First-principles data

MgY₃N [Pm3̄m, cubic]
functional: DFT (r2SCAN)
compression modulus: 75 GPa

HfTiTaSn [P4mm, tetragonal]
functional: DFT (PBEsol)
compression modulus: 136 GPa

RbK₄CuO₂Se [P4/mmm, tetragonal]
functional: MACE-MPA-0 (machine-learned potential)
compression modulus: 22 GPa

Y4Sc2WO12 [P1]
functional: HISS
compression modulus: 164 GPa

Hg₄STe₂Se [Cm, monoclinic]
functional: DFT (PBEsol)
compression modulus: 45 GPa

RbNaMg₂As₂ [P4mm, tetragonal]
functional: DFT (PBEsol)
compression modulus: 23 GPa

NbSi₄C₅ [Imm2, orthorhombic]
functional: DFT (r2SCAN)
compression modulus: 215 GPa

Ti₂HgBr₄ [C2/m, monoclinic]
functional: DFT (PBEsol)
compression modulus: 15 GPa

Ru6Zn4SiGe [C2/m]
functional: DFT (PBEsol)
compression modulus: 219 GPa

Y₃PdZn₃Si₂ [P6̄2m, hexagonal]
functional: PET-OMat-S (machine-learned potential)
compression modulus: 84 GPa

RuRh₃ [Cmmm, orthorhombic]
functional: PET-MAD-S 1.6 (machine-learned potential)
compression modulus: 255 GPa

YScAl2N4 [P2/m]
functional: PET-MAD-S 1.6 (machine-learned potential)
compression modulus: 203 GPa

TaReS₃Te [P3m1, trigonal]
functional: HSE06+D3(BJ)
compression modulus: 69 GPa

HgZn₄S₄Se [R3m, rhombohedral]
functional: PET-OMAD-S (machine-learned potential)
compression modulus: 68 GPa

MgZnAsI [R-3m]
functional: rVV10
compression modulus: 32 GPa

Hf₄CN₃ [P4/mmm, tetragonal]
functional: MACE-MPA-0 (machine-learned potential)
compression modulus: 287 GPa

Zn₂CdHgS₃Se [Pm, monoclinic]
functional: SevenNet-l3i5 (machine-learned potential)
compression modulus: 55 GPa

La6Ti3O2 [I4/mmm]
functional: MACE-MPA-0 (machine-learned potential)
compression modulus: 39 GPa

LaAlSe₂ [P2₁, monoclinic]
functional: PET-MAD-S 1.6 (machine-learned potential)
compression modulus: 56 GPa

CaLa2InN [P4/mmm]
functional: PET-OMat-S (machine-learned potential)
compression modulus: 59 GPa

Hg₂Cd₂SeTe₃ [Fmm2, orthorhombic]
functional: DFT (PBEsol)
compression modulus: 44 GPa

Ta₅Co [Cmmm, orthorhombic]
functional: EAM (force field)
compression modulus: 167 GPa

SrZrCo₂ [P4/mmm, tetragonal]
functional: hybrid DFT (HSE06)
remark: doubtful
compression modulus: 55 GPa

CsKOsO₄ [I4̄, tetragonal]
functional: MACE-MPA-0 (machine-learned potential)
compression modulus: 18 GPa